First-principles data

## Ag at the Σ9 symmetric tilt GB in bcc Mo with boundary plane (221) and tilt axis [1-10], 1.12 at/nm² of solute
RPBE results
remark: the same calculation in r2SCAN missed its lab check
min. E_seg, E(most stable segregation site) − E(most stable site in bulk Mo): -1.01 eV